Computed values

Li2CoO2 (I41/acd); r2SCAN+U; crystal density: 3.57 g/cm^3; E_compound − E_competing phases: 23 meV/atom
Mn2RhGe (P4/mmm); r²SCAN; crystal density: 8.42 g/cm^3; E_compound − E_competing phases: 55 meV/atom; cohesive energy E_c: 4.31 eV atom⁻¹; density of states at the Fermi level: 0.58 per eV per atom
monoclinic Ba1 Ga3 O5 Sb1 (C2); r²SCAN; crystal density: 5.61 g/cm^3; E_compound − E_competing phases: 58 meV/atom; cohesive energy E_c: 4.76 eV atom⁻¹; density of states at the Fermi level: 0.06 per eV per atom
Tl10Sb9Te20 (I4/m); r2SCAN+rVV10; crystal density: 7.37 g/cm^3; E_compound − E_competing phases: 43 meV/atom; cohesive energy E_c: 2.73 eV atom⁻¹; density of states at the Fermi level: 0.24 per eV per atom
tetragonal Ca1 S4 Zn3 (P-421m); r²SCAN; crystal density: 3.66 g/cm^3; E_compound − E_competing phases: 79 meV/atom; cohesive energy E_c: 3.56 eV atom⁻¹
triclinic Al2 N5 P1 Zn2 (P1); r2SCAN+rVV10; crystal density: 4.58 g/cm^3; E_compound − E_competing phases: -19 meV/atom; cohesive energy E_c: 4.89 eV atom⁻¹
ZrO(NO3)2 (Pna21); r2SCAN+rVV10; crystal density: 3.16 g/cm^3; E_compound − E_competing phases: 49 meV/atom; cohesive energy E_c: 4.82 eV atom⁻¹
La2HfO4 (Cmce); r²SCAN; crystal density: 7.14 g/cm^3; E_compound − E_competing phases: 109 meV/atom; cohesive energy E_c: 7.03 eV atom⁻¹